Within r2SCAN meta-GGA, GB diffusion of Ir in the Σ5 (210)[001] symmetric tilt GB of fcc Rh (remark: this method missed its lab check; may depend on the cell's width) is found to have a migration barrier of the Ir_Rh–V_Rh complex in the [001] direction of 1.29 eV.